Computed values

Q: What does r2SCAN+rVV10 give for a (102) slab of Al2SnTe (aluminum tin telluride) (space group I-42d, #122)?
A: The surface formation energy is 0.71 J/m2.

Task: estimate the r2SCAN+rVV10 result for a (100) slab of Hg8Cd3FeTe12 (mercury cadmium iron telluride) (space group P1, #1).
Answer: surface formation energy 0.34 J/m2